Simulation summary

r2SCAN with HSE06 band edges predicts that Cl on O's site in InVO4 [Cmcm] (site 8f at 0 0.25 0.05, in the growth that favours it most) (remark: further charges may be stable) has a defect formation energy at the valence band maximum (q = +1) of -1.47 eV and a defect formation energy at the valence band maximum (q = 0) of 1.60 eV.
r2SCAN+rVV10 with HSE06 band edges gives K replacing Ba (KBa) in Ba₂SiSe₄ [No. 11] (atomic position 2e: 0.3, 0.25, 0.58) (remark: further charges may be stable) a ZPL of the conduction-band-to-defect transition (initial charge state 0) of 2.57 eV.
HSE06 gives a vacancy on the Al sublattice (VAl) in indium aluminum nitride InAl₇N₈ [No. 8] (2a site at (0.09, 0, 0.67)) an emission bandwidth at 300 K for electron capture by a center of charge -2 of 0.57 eV.
r2SCAN+rVV10 with HSE06 band edges gives Li on Sr's site in Sr4BiI5 [C2/m] (site 4i at 0.5 0 0.76) (remark: further charges may be stable) a N_unpaired (q = 0) of 1 and a N_unpaired (q = -1) of 0.00.
r2SCAN with HSE06 band edges gives the S self-interstitial (Sᵢ) in strontium aluminum sulfide SrAl₂S₄ [No. 70] an emission bandwidth at 300 K for electron capture by a center of charge -1 of 0.51 eV.
r2SCAN with HSE06 band edges predicts that the Sc self-interstitial (Scᵢ) in yttrium scandium oxide Y₃ScO₆ [No. 206] (Δμ at the growth limit of lowest defect ΔH_f) has a defect formation energy at mid-gap of -1.38 eV.
r2SCAN with HSE06 band edges predicts that P on S's site in IrSbS [Pbca] (in the growth that favours it most) (remark: further charges may be stable) has a defect formation energy at mid-gap of 0.77 eV.
r²SCAN predicts that a dilute Hf solute in CrNiSi [Pnma] (remark: it replaces Cr) has a dissolution energy at saturation of 0.51 eV and a volume change ΔV of 7.6 Å³ per solute atom.
r²SCAN gives the (0001) face of Zr-Fe-Ga compound Zr₆FeGa₂ [No. 189] (outermost layer Zr₃Fe, subsurface Zr₃Ga₂) an electron work function of 3.20 eV.
r²SCAN predicts that the (201) face of nickel silicide NiSi₂ [No. 64] (outermost layer Si, subsurface Ni₂Si₂) has a mean of the two principal surface stresses (tension positive) of 3.5 N/m.
HSE06 predicts that a vacancy on the Sc sublattice (VSc) in double perovskite Ba₂ScSbO₆ (remark: further charges may be stable) has a trap level E_t − E_v (3-/0) of 1.14 eV and a trap depth E_c − E_t (3-/0) of 4.21 eV.
r2SCAN with HSE06 band edges predicts that Mg replacing La (MgLa) in calcium lanthanum niobium oxide Ca₂LaNbO₆ [No. 146] (Δμ at the growth limit of lowest defect ΔH_f) (remark: further charges may be stable) has a defect formation energy at mid-gap of 0.23 eV.